Y3BiO4SeS [Amm2] by DFT-PBEsol -> harmonic average of the effective mass of holes over crystal directions 1.360 m₀, G_H 28.05 GPa, E_VRH 76.17 GPa, frequency of the highest optical mode at Γ in the computed cell 599.6 1/cm, Poisson's ratio (Hill) 0.358, longitudinal acoustic velocity (polycrystalline average) 4.460 km/s
La3Ag4Sn4 [Immm] by DFT-PBEsol -> formation energy -0.63 eV per atom
FeCoO2(110) slab [P4/mmm], thickness t = 8.5 Å by DFT-PBEsol (remark: not the ground state) -> electron spin polarization in an energy window around E_F -84.30 %, maximum spin magnetic moment on a single atom 3.681 μ_B
Lu3AlO6 [R-3] by DFT-PBE -> calculated band gap 4.49 eV